- Hf2Pt3S7Se3, neutral Pt on the Hf site (next to 1 S and 5 Se) in a sheet, 30-atom cell: DFT-PBEsol (remark: doubtful) CBM depth below vacuum 4.74 eV
- Sr2AgGa (#123), neutral Ag on the Ga site, 32-atom cell, from the pure elements: DFT-PBEsol E_f 0.19 eV
- lithium cuprate (#12), substitutional Mg on the Li site, 1 in 12: DFT-PBEsol substitution energy E_sub -0.51 eV
- TaRu3 (#194): PBEsol+DMFT highest long-lived on-site d-electron moment in the paramagnetic (PM) phase 0.134 Bohr magnetons, max. instantaneous d moment 1.537 Bohr magnetons, quasiparticle mass enhancement factor m*/mb 1.164
- Mg2Cd4ZnSe7 (#160), neutral Cd vacancy (site 3 of 4), 42-atom cell, from the pure elements: MACE-MPA-0 (machine-learned potential) E_f 2.41 eV
- Cu2ZnAlSe4 (I-42m), Pb substituting for Al, 1 in 4: DFT-r2SCAN unit cell dimension a 5.577 Å, cell length c 11.37 Å, mean dopant–neighbour distance over the 4 closest atoms 2.681 Å, atomic volume change ΔΩ/Ω0 2.429 %
- Ni2CuAl (#47): PET-OMat-S (machine-learned potential) VRH shear modulus G 72.52 GPa, VRH-averaged elastic modulus E 190.1 GPa, νH 0.311, longitudinal acoustic velocity (polycrystalline average) 5.948 km/s, polycrystalline shear wave velocity 3.117 km/s, Debye characteristic temperature from elastic data 459.0 K
- (010)-oriented CsNa2H2F surface (#71), 6.9 Å film: DFT-r2SCAN computed direct band gap 3.879 eV